compound & system & method & remark & quadrupole coupling C_Q of ¹¹⁵In [MHz] \\
\hline
InGaZnO4 in a low-density amorphous state at 5.53 g/cm³ & In atom (bonded to 5 O; to 6 O without the defect; 2.57 Å from the defect) at an O vacancy holding two H (charge +2; as one H on metal and a hydroxyl; the missing O was bonded to 4 In; nearest metals In at 2.3 Å, In at 2.3 Å, In at 2.3 Å, In at 2.6 Å and Ga at 3.6 Å) & HSE06 on r²SCAN geometries & such values missed their lab check, which had only other elements; a learned potential made the glass & 352 \\